r2SCAN meta-GGA run on AlMoTiV (F-43m) finished: imaginary part of the dielectric constant due to interband transitions at 0.5 eV = 38, imaginary part of the dielectric constant due to interband transitions at 0.75 eV = 61, imaginary part of the dielectric constant due to interband transitions at 1 eV = 49, imaginary part of the dielectric constant due to interband transitions at 1.25 eV = 41, imaginary part of the dielectric constant due to interband transitions at 1.5 eV = 38, imaginary part of the dielectric constant due to interband transitions at 2 eV = 24
r²SCAN+rVV10 run on Bi4In2Ra3 (C2/m) finished: cell volume per atom = 40.6 A^3/atom